DFT results

r2SCAN+rVV10 gives the reaction H2O(g) → OH* + H* (dissociative adsorption; OH goes to the Si atom and H to the Ge atom) at the two atoms of one dimer (bare Si and bare Ge) on otherwise H-passivated Si(001)-2×1 surface (2.36 nm² surface cell) a zero-point vibrational energy (ZPVE) correction to the barrier height, measured from the adsorbed state of -0.16 eV, a ZPE contribution to the saddle-point energy relative to the separated reactants of -0.05 eV, a zero-point vibrational contribution to ΔE_ads in the pre-reaction state of 0.11 eV and a ΔZPE of reaction (separated reactants → product) of 0.01 eV.
r2SCAN+rVV10 predicts that the etch step (*Si)3SiBr + Br2(g) → (*Si)2SiBr2 + *SiBr (Br2 breaking the Si-Si back bond) on (111) surface of silicon with every outermost atom terminated by a single hydrogen atom (1.15 nm² surface cell) has a ZPE correction to Ea (adsorbed state → TS) of 0.00 eV, a vibrational zero-point correction to the saddle-point energy relative to the infinitely separated reactants of 0.01 eV and a vibrational zero-point correction to ΔE_ads of the unreacted molecule of 0.01 eV.